DFT results

BEEF-vdW against the same mixture relaxed again predicts that Ho₄AlS₂ (space group Cmcm) (compare: mixture) has a BEEF-vdW energy relative to the mixture of competing phases of 18 meV atom⁻¹.